DFT results

crystal	symmetry	case	theory	remark	result	observed
Ti3Nb2(001)	I4/mmm, #139	14.5 Å film	WC	doubtful: it includes the strain energy of another functional's geometry	γ_surf 1.80 J/m^2	-
Ag3NO3Se	R3c, #161	Sb atom occupying a Se lattice site, 1 in 4	r2SCAN	-	a-axis lattice constant 8.496 Å; c 11.52 Å; average nearest-neighbor distance at the 4-coordinate dopant site 1.918 Å; change in cell volume per atom 0.528 %	-
K2CdSnS4(001)	I-42m, #121	16.8 Å film	vdW-DF-cx	doubtful: it includes the strain energy of another functional's geometry	γ_surf 0.89 J/m^2	-
Hg2SnSiAs4	I-4	-	HSE06	-	calculated HOMO-LUMO energy gap ΔEHL 0.017 eV	-
PtTe	R-3m	Ir substituting for Pt, 1 in 14	rVV10	doubtful	substitution energy 0.82 eV	-
Rb4GaI5	I4, #79	-	r2SCAN	-	calculated band gap 3.63 eV	-
Ca2ScBiO6	P2_1/c, #14	Sn atom occupying a Bi lattice site, 1 in 4	r2SCAN	-	total spin moment ms of the cell 1 μ_B; largest local spin magnetic moment μ_spin 0.166 μ_B	-
M-yttrium orthotantalate	C2/c, #15	-	MACE-MPA-0+D3(BJ) (machine-learned potential)	-	incompressibility 158 GPa	-
Zn2OS	I-42d, #122	-	MS0	-	calculated largest energy gap near the Fermi level 1.655 eV; calculated HOMO-LUMO energy gap ΔEHL 1.655 eV	ZnO0.5S0.5 (alloy): band gap 2.6 eV (film)
Ruddlesden–Popper Ba3Zr2O7	-	-	HSE06	-	calculated band gap 4.70 eV	-
Pd4NiAl5(110)	P4/mmm, #123	6.3 Å film	r2SCAN	-	γ_surf 1.42 J/m^2	-
SnTeO5	C2/c	-	r2SCAN	doubtful: two programs disagree under PBEsol	calculated band gap 1.59 eV	-
TiIrAu(100)	C2/m, #12	17.4 Å film	r²SCAN+SOC	doubtful: it includes the strain energy of another functional's geometry	γ_surf 2.01 J/m^2	-
HfCuGeSi	P4/nmm, #129	neutral interstitial Hf, 32-atom cell	PBEsol	-	average DOS within approximately ±0.4 eV of the Fermi level 0.268 states/eV per atom	-
ScOsGe	P-62m, #189	-	PBEsol	-	V/N 15.8 Å³ per atom	-
Nb3Ru4Al(110)	P4/mmm, #123	10.8 Å film	r2SCAN	-	average DOS within approximately ±0.2 eV of the Fermi level 0.635 states/eV per atom	-
Sr4PtAg	P4/mmm, #123	neutral interstitial Pt, 24-atom cell	r²SCAN+SOC	-	average DOS within approximately ±0.4 eV of the Fermi level 0.576 states/eV per atom	-
PtCuPS2	Cmc2_1, #36	Au atom occupying a Pt lattice site, 1 in 6	r2SCAN	-	a-axis lattice constant 3.714 Å; unit-cell parameter b 15.73 Å; c 5.766 Å; average nearest-neighbor distance at the 6-coordinate dopant site 2.499 Å; change in cell volume per atom 1.504 %	-
Cs2CaZn2Se2S2	C2/m	-	WC	-	V/N 27.1 Å³ per atom	-
CsAuCdSe2	C2/m, #12	neutral Cd-on-Au antisite, 30-atom cell	r2SCAN	-	calculated largest energy gap near the Fermi level 1.756 eV; calculated HOMO-LUMO energy gap ΔEHL 0.000 eV	-
GaBiTe2	R-3m, #166	S atom occupying a Te lattice site, 1 in 14	r²SCAN+rVV10+SOC	doubtful	substitution energy -0.18 eV	-
BaZn2Bi2(100)	I4/mmm, #139	10.0 Å film	SOGGA	-	average DOS within approximately ±0.2 eV of the Fermi level 0.230 states/eV per atom	-
Pt2GeBi(100)	Pbcm, #57	7.8 Å film	PET-MAD-S 1.6 (machine-learned potential)	-	γ_surf 0.56 J/m^2	-
wurtzite-derived Mg2PN3	-	Sb atom occupying a Mg lattice site, 25% Sb	vdW-DF2	-	calculated HOMO-LUMO energy gap ΔEHL 0.000 eV	-
Mg6LaSc	P4/mmm, #123	neutral Sc-on-La antisite, 32-atom cell, from the pure elements	vdW-DF-cx	doubtful: it includes the strain energy of another functional's geometry	formation enthalpy 0.42 eV	-
RuCu2Al3	P4/mmm, #123	neutral C in an interstitial position, 24-atom cell, from the pure elements	PBEsol	-	formation enthalpy 2.85 eV	-
TaNb2Mo2Si10	Fmmm, #69	neutral Si vacancy (next to 2 Mo, 5 Si and 3 Ta), 45-atom cell	PBEsol	-	average DOS within approximately ±0.4 eV of the Fermi level 0.360 states/eV per atom	-
Hf4TiC5	I4/m	-	rev-vdW-DF2	-	average DOS within approximately ±0.2 eV of the Fermi level 0.134 states/eV per atom	-
RbKAuP	Ama2, #40	S atom occupying a P lattice site, 1 in 8	HSE06	doubtful: it includes the strain energy of another functional's geometry	substitution energy 0.13 eV	-
Co2Si3(0001)	P-3m1, #164	13.9 Å film	PBEsol	-	γ_surf 1.72 J/m^2	-
ordered Sn0.5Ge0.25Si0.25	P-6m2, #187	Sb atom occupying a Si lattice site, 1 in 8	optB86b-vdW	doubtful	average DOS within approximately ±0.4 eV of the Fermi level 0.194 states/eV per atom	-
PtGaGe	F-43m, #216	Cu atom occupying a Pt lattice site, 1 in 8	LDA	-	average DOS within approximately ±0.4 eV of the Fermi level 0.303 states/eV per atom	-